Calculated properties

RPBE run on GaAlBi2 (space group #156) (remark: doubtful: it includes the strain energy of another functional's geometry) finished: E_form = 0.07 eV/atom
LDA run on CoNi2Al3 (space group #11) (remark: doubtful: it includes the strain energy of another functional's geometry) finished: E_form = -0.65 eV/atom
AM05 run on WAs (space group I41md) finished: density of states N(E) averaged over approximately E_F ± 0.2 eV = 0.620 states/eV per atom, mean magnitude of the group velocity on the Fermi surface = 4.151 10⁵ m/s
LDA run on CdHgSeTe (space group P3m1), (11-20) surface, 6.7 Å film finished: valence band maximum below the vacuum level = 5.70 eV